{"formula": "ZnO", "sg": "P63mc, No. 186", "case": "(0001) intrinsic stacking fault with ...ABABCBCB... stacking, stretched by 3% perpendicular to the plane, with the work term for that constant stress included", "xc": "HSE06 on r2SCAN geometries", "remark": "not checked against measurements", "fault energy [mJ/m²]": 31.9}